At the PBEsol level, AsGd (Fm-3m) shows a DOS within ~0.2 eV of EF of 0.105 states/eV per atom, a spin polarisation near the Fermi level of 34.69 % and a largest local magnetic moment (spin contribution) of 6.796 μB.
At the r2SCAN+D3(BJ)-ATM level, IrSi4Ti3 (Pm) (-1.5% uniaxial strain along [100]) shows a DOS within ~0.2 eV of EF of 0.525 states/eV per atom, an energy relative to the unstrained structure of 2.488 meV/atom and a uniaxial tensile stress (negative in compression) of -3.651 GPa.